Calculated properties

When gaseous RuF(CO)⁺ (triplet, cation of: carbonylfluororuthenium) is calculated with ωB97X-D3(BJ) (remark: a ground state's spin is unsure), the harmonic wavenumber (mode 1 of 6 in ascending order) is 145 cm-1, the harmonic wavenumber (mode 2 of 6 in ascending order) is 377 cm-1, the harmonic wavenumber (mode 3 of 6 in ascending order) is 437 cm-1, the harmonic wavenumber (mode 4 of 6 in ascending order) is 446 cm-1, the harmonic wavenumber (mode 5 of 6 in ascending order) is 732 cm-1 and the harmonic wavenumber (mode 6 of 6 in ascending order) is 2288 cm-1.

We ran RPBE at r²SCAN's lattice on N on O's site next to Sr on Hf's site in monoclinic HfO2 (P21/c) (charge +3, at a 3-fold site of O, C1 symmetry, local vibrational mode: the highest of 2, mainly a stretch of O-N) (remark: its lab check passed, but had no case like this) and found that its harmonic wavenumber is 1279 cm-1.

We ran rev-vdW-DF2 on the band of the bend of OH bonded to Hf and Si (one mode per cell) at the reacting site before the step O-HfCl3* + H2S → O-HfCl2(SH)* + HCl (earlier: HfCl4 binds at O-H and loses Cl as HCl) on alpha-cristobalite SiO2 (101) surface carrying 4.9 × 10¹⁴ single silanols/cm² (1.6 nm² surface cell) (remark: such values missed their lab check in r2SCAN+rVV10) and found that its harmonic wavenumber is 1118 cm-1.

We ran rev-vdW-DF2 on the band of the bend of SiH bonded to three Si (2 modes per cell) at the reacting site after the step Si2H6(g) → Si2H5* + H* (at two bonded surface atoms (bare Si and bare Si)) on (110)-oriented silicon with hydrogen surface termination outside the reaction site (1.3 nm² surface cell) (remark: the product may have lower forms) and found that its harmonic wavenumber (intensity-weighted mean) is 612 cm-1.

When the band of the rock of CH3 bonded to O (6 modes per cell) at the reacting site after the step O-H* + Hf(OMe)4 → O-Hf(OMe)3* + MeOH on α-Al2O3(0001) (hydroxylated, bridging OH: 15.3 nm⁻²) (1.4 nm² surface cell) is calculated with r²SCAN+rVV10 (remark: such values missed their lab check in r2SCAN+rVV10; the product may have lower forms), the harmonic wavenumber (intensity-weighted mean) is 1176 cm-1 and the harmonic wavenumber with D in place of H is 913 cm-1.

When gaseous CoOI⁺ (quartet, rearranged, cation of: iodooxocobalt) is calculated with ωB97X-D3(BJ), the harmonic wavenumber (mode 1 of 3 in ascending order) is 168 cm-1, the harmonic wavenumber (mode 2 of 3 in ascending order) is 576 cm-1 and the harmonic wavenumber (mode 3 of 3 in ascending order) is 660 cm-1.

We ran ωB97X-D3(BJ) on gaseous SnCl(OH) (name: chloro(hydroxo)tin) and found that its harmonic wavenumber (mode 1 of 6 in ascending order) is 166 cm-1, its harmonic wavenumber (mode 2 of 6 in ascending order) is 350 cm-1, its harmonic wavenumber (mode 3 of 6 in ascending order) is 461 cm-1, its harmonic wavenumber (mode 4 of 6 in ascending order) is 629 cm-1, its harmonic wavenumber (mode 5 of 6 in ascending order) is 762 cm-1 and its harmonic wavenumber (mode 6 of 6 in ascending order) is 3870 cm-1.

We ran rev-vdW-DF2 on the band of the scissor of NH2 bonded to Si (6 modes per cell) at the reacting site after the step N-H* + MoCl5 → N-MoCl4* + HCl on (0001) face of beta-Si3N4 carrying 6.0 NH2 sites and 6.0 NH sites per nm² (1.5 nm² surface cell) (remark: such values missed their lab check in r2SCAN+rVV10; the product may have lower forms) and found that its harmonic wavenumber (intensity-weighted mean) is 1504 cm-1.

When the band of the O-H stretch of weakly hydrogen-bonded OH bonded to two Zr (one mode per cell) at the reacting site after the step O-H* + MoO2Cl2 → O-MoO2Cl* + HCl on hydroxylated (-111) surface of monoclinic ZrO2 with 4.5 bridging OH groups per nm² (1.3 nm² surface cell) is calculated with DFT-PBEsol (remark: such values missed their lab check in r2SCAN+rVV10; the product may have lower forms), the harmonic wavenumber is 3533 cm-1.

When the band of the bend of SiH bonded to three C (24 modes per cell) on 4H-SiC(0001), with one H on each top Si atom (1.0 nm² cell) is calculated with DFT-PBEsol, the harmonic wavenumber (intensity-weighted mean) is 724 cm-1.

We ran r²SCAN+rVV10 on the band of the antisymmetric Ru-O stretch of O bonded to three Ru (4 modes per cell) at the reacting site after the step O2 → O* + O* (O2 dissociates at its O-O bond) on clean Ru(0001) (1.0 nm² surface cell) (remark: such values missed their lab check in r2SCAN+rVV10; the product may have lower forms) and found that its harmonic wavenumber (intensity-weighted mean) is 428 cm-1.

When the band of the bend of OH bonded to three Mg and Mo (the lower in wavenumber of 2 such; one mode per cell) at the reacting site after the step O-H* + MoO2Cl2 → O-MoO2Cl* + HCl on hydroxylated MgO(111), with 13.1 bridging OH per nm² (0.9 nm² cell) is calculated with rev-vdW-DF2 (remark: such values missed their lab check in r2SCAN+rVV10; the product may have lower forms), the harmonic wavenumber is 788 cm-1.